Calculated properties

We ran DFT (r2SCAN) on K<sub>4</sub>Na<sub>2</sub>LiAl<sub>3</sub>Ge<sub>2</sub>O<sub>12</sub> (No. 1) and found that its density is 3.10 g/cm^3 and its crystal binding energy relative to isolated atoms is 4.85 eV per atom.

When GdZr<sub>3</sub>N<sub>4</sub> (No. 221) is calculated with DFT (r2SCAN), the density is 7.92 g/cm^3, the decomposition energy ΔE<sub>d</sub> (compound minus competing phases) is 79 meV atom⁻¹, the crystal binding energy relative to isolated atoms is 6.88 eV per atom and the density of states at the Fermi level is 0.29 per eV per atom.

We ran DFT (r2SCAN) on ZnAl2Te4 (I-4) and found that its density is 4.81 g/cm^3, its decomposition energy ΔE<sub>d</sub> (compound minus competing phases) is -15 meV atom⁻¹ and its crystal binding energy relative to isolated atoms is 3.11 eV per atom. In the lab, ZnAl2Te4 (I-4) shows a density of 4.95 g/cm³ (defect chalcopyrite, structure uncertain).

We ran DFT (r2SCAN) on Rb<sub>2</sub>MgZn<sub>2</sub>Si<sub>2</sub>H<sub>10</sub> (No. 12) and found that its density is 2.36 g/cm^3, its decomposition energy ΔE<sub>d</sub> (compound minus competing phases) is 31 meV atom⁻¹ and its crystal binding energy relative to isolated atoms is 2.44 eV per atom.

We ran DFT (r2SCAN) on Cd<sub>6</sub>Zn(SH)S<sub>6</sub>Cl (No. 31) and found that its density is 4.33 g/cm^3, its decomposition energy ΔE<sub>d</sub> (compound minus competing phases) is 24 meV atom⁻¹ and its crystal binding energy relative to isolated atoms is 2.82 eV per atom.

We ran r²SCAN+rVV10 on BaBe<sub>2</sub>Sb<sub>2</sub> (No. 164) and found that its density is 5.26 g/cm^3 and its crystal binding energy relative to isolated atoms is 3.52 eV per atom.

When Ir<sub>2</sub>BeSi (No. 123) is calculated with DFT (r2SCAN), the density is 14.76 g/cm^3, the decomposition energy ΔE<sub>d</sub> (compound minus competing phases) is 130 meV atom⁻¹, the crystal binding energy relative to isolated atoms is 6.30 eV per atom and the density of states at the Fermi level is 0.30 per eV per atom.

We ran DFT (r2SCAN) on Sc<sub>2</sub>BeB<sub>2</sub>C (No. 187) and found that its density is 3.63 g/cm^3, its decomposition energy ΔE<sub>d</sub> (compound minus competing phases) is 5 meV atom⁻¹, its crystal binding energy relative to isolated atoms is 6.03 eV per atom and its density of states at the Fermi level is 0.32 per eV per atom.

We ran r²SCAN+U on AgCu<sub>5</sub>Ge<sub>5</sub>BO<sub>18</sub> (No. 1) and found that its density is 3.68 g/cm^3 and its decomposition energy ΔE<sub>d</sub> (compound minus competing phases) is 82 meV atom⁻¹.

We ran DFT (r2SCAN) on Er<sub>4</sub>Lu<sub>3</sub>Pd<sub>4</sub> (No. 139) and found that its density is 10.63 g/cm^3, its decomposition energy ΔE<sub>d</sub> (compound minus competing phases) is 64 meV atom⁻¹ and its density of states at the Fermi level is 0.66 per eV per atom.

When Ba<sub>2</sub>Nb<sub>7</sub>O<sub>8</sub>Cl<sub>2</sub> (No. 139) is calculated with DFT (r2SCAN), the density is 6.35 g/cm^3, the decomposition energy ΔE<sub>d</sub> (compound minus competing phases) is 75 meV atom⁻¹, the crystal binding energy relative to isolated atoms is 6.32 eV per atom and the density of states at the Fermi level is 0.23 per eV per atom.

When Mn<sub>4</sub>FeCr<sub>7</sub>N<sub>12</sub> (No. 99) is calculated with DFT (r2SCAN), the density is 6.20 g/cm^3, the decomposition energy ΔE<sub>d</sub> (compound minus competing phases) is 30 meV atom⁻¹, the crystal binding energy relative to isolated atoms is 4.82 eV per atom and the density of states at the Fermi level is 0.16 per eV per atom.

When Sr<sub>5</sub>Pt<sub>2</sub>Ag<sub>2</sub>Sb<sub>4</sub>Cl<sub>2</sub> (No. 166) is calculated with DFT (r2SCAN), the density is 6.33 g/cm^3, the decomposition energy ΔE<sub>d</sub> (compound minus competing phases) is 33 meV atom⁻¹, the crystal binding energy relative to isolated atoms is 3.92 eV per atom and the density of states at the Fermi level is 0.39 per eV per atom.

When bismuth indate (No. 161) is calculated with DFT (r2SCAN), the density is 8.52 g/cm^3, the decomposition energy ΔE<sub>d</sub> (compound minus competing phases) is 31 meV atom⁻¹ and the crystal binding energy relative to isolated atoms is 4.18 eV per atom.

We ran r²SCAN+rVV10 on Sr<sub>11</sub>YTi<sub>8</sub>O<sub>28</sub> (No. 8) and found that its density is 5.11 g/cm^3, its decomposition energy ΔE<sub>d</sub> (compound minus competing phases) is 14 meV atom⁻¹, its crystal binding energy relative to isolated atoms is 6.48 eV per atom and its density of states at the Fermi level is 0.07 per eV per atom.

When Ag<sub>2</sub>CrVSe<sub>4</sub> (No. 8) is calculated with r²SCAN+rVV10, the density is 6.34 g/cm^3 and the crystal binding energy relative to isolated atoms is 3.83 eV per atom.

We ran r²SCAN+rVV10 on GaSiSe (No. 166) and found that its density is 4.22 g/cm^3, its decomposition energy ΔE<sub>d</sub> (compound minus competing phases) is 4 meV atom⁻¹ and its crystal binding energy relative to isolated atoms is 3.96 eV per atom.

We ran r²SCAN+rVV10 on Zr<sub>2</sub>Si<sub>2</sub>Te<sub>3</sub>S<sub>4</sub> (No. 2) and found that its density is 3.98 g/cm^3, its decomposition energy ΔE<sub>d</sub> (compound minus competing phases) is 36 meV atom⁻¹ and its crystal binding energy relative to isolated atoms is 4.73 eV per atom.

When Ba<sub>2</sub>HfTaO<sub>6</sub> (No. 194) is calculated with DFT (r2SCAN), the density is 8.35 g/cm^3, the decomposition energy ΔE<sub>d</sub> (compound minus competing phases) is 48 meV atom⁻¹ and the crystal binding energy relative to isolated atoms is 6.91 eV per atom.

When MgWN<sub>2</sub> (No. 144) is calculated with DFT (r2SCAN), the density is 9.78 g/cm^3, the decomposition energy ΔE<sub>d</sub> (compound minus competing phases) is 213 meV atom⁻¹ and the crystal binding energy relative to isolated atoms is 5.68 eV per atom.

When BaB<sub>2</sub>C<sub>2</sub> (No. 127) is calculated with DFT (r2SCAN), the density is 4.57 g/cm^3, the crystal binding energy relative to isolated atoms is 6.23 eV per atom and the density of states at the Fermi level is 0.043 per eV per atom.

We ran DFT (r2SCAN) on Cu<sub>2</sub>SiS<sub>3</sub> (No. 44) (treated as non-magnetic) and found that its density is 4.00 g/cm^3 and its crystal binding energy relative to isolated atoms is 4.08 eV per atom. In experiments on Cu2SiS3 (wurtzite, P63mc), the density is 3.81 g/cm³ (300 K, high-temperature allotrope).

When ScTi<sub>2</sub>GeN<sub>2</sub> (No. 166) is calculated with DFT (r2SCAN), the density is 5.43 g/cm^3, the decomposition energy ΔE<sub>d</sub> (compound minus competing phases) is 28 meV atom⁻¹, the crystal binding energy relative to isolated atoms is 6.06 eV per atom and the density of states at the Fermi level is 0.34 per eV per atom.

We ran DFT (r2SCAN) on RbBa3V2ReO12 (P-3m1) and found that its density is 5.07 g/cm^3, its decomposition energy ΔE<sub>d</sub> (compound minus competing phases) is 31 meV atom⁻¹ and its crystal binding energy relative to isolated atoms is 5.81 eV per atom.